[r2SCAN+rVV10] Fm-3m RbCl(110) on C2/c Y2SiO5(20-1), fit 2: work of separation = 0.702 J/m², shortest distance across = 2.67 Å, interface dipole = -0.419 eV
[r2SCAN+rVV10 with HSE06 band edges] film of α-CaF2 (110) on cubic BaTe (100): valence offset (film less substrate) = -5.39 eV, conduction offset (film less substrate) = 2.05 eV
[r2SCAN+rVV10 with HSE06 band edges] film of cubic ScAuSn (100) on B1 MgO (100): valence offset (film less substrate) = 3.22 eV, conduction offset (film less substrate) = -3.31 eV
[r2SCAN+rVV10] intermetallic Sc6CuSn2 (P-62m, #189): formation energy = -0.50 eV per atom
[r2SCAN] film of Ti3Zr on Al2O3 (remark: a learned potential made the glass): work function of the parted electrode = 3.48 eV, unrelaxed work of separation = 4.46 J/m²
[r2SCAN] Y2(O2)3 (R-3c): volume = 11.5 Å³ per atom
[r2SCAN+rVV10] orthorhombic SrZrO3 (010) on top of orthorhombic Sr2Nb2O7 (010), fit 2: work of separation = 1.16 J/m², shortest distance across = 2.27 Å, interface dipole = -0.0651 eV
[r2SCAN+rVV10 with HSE06 band edges] face-centered cubic Pt (111)/trigonal MgBr2 (0001) stack (remark: this method failed a lab check: a barrier's change between two metals on one substrate): electron barrier = 2.50 eV, hole barrier = 2.96 eV
[r2SCAN+rVV10] trigonal La2O3 (0001) on top of TiO2 (110) (P4_2/mnm), fit 2: work of separation = 1.59 J/m², shortest distance across = 1.78 Å, interface dipole = -1.07 eV
[r2SCAN+rVV10] Pm-3m KMgF3(110) on Pnma GdScO3(100): work of separation = 2.21 J/m², shortest distance across = 2.01 Å, interface dipole = 0.278 eV
[r2SCAN+rVV10 with HSE06 band edges] Fm-3m BaF2(110) on P42/mnm TiO2(110): valence offset (film less substrate) = -1.65 eV, conduction offset (film less substrate) = 3.81 eV
[r2SCAN+rVV10] cubic HoTl (110) on top of cubic SrO (100), fit 2: shortest distance across = 2.23 Å, interface dipole = 3.85 eV
[r2SCAN+rVV10] hexagonal Sr (0001) on top of D019 Ti3Al (0001): work of separation = 1.84 J/m², shortest distance across = 3.06 Å, contact potential = -1.61 eV
[r2SCAN+rVV10 with HSE06 band edges] film of NaCl-type LiI (100) on half-Heusler ZrCoBi (110): valence offset (film less substrate) = -3.01 eV, conduction offset (film less substrate) = 0.656 eV
[r2SCAN+rVV10 with HSE06 band edges] I4/mmm Bi2O2Se(103) on P-4m2 AlInP2(100) [zincblende (110)]: valence offset (film less substrate) = -0.209 eV, conduction offset (film less substrate) = -1.45 eV
[r2SCAN] intermetallic Ca4PtPb3 (P4/mmm, #123): bulk modulus = 45 GPa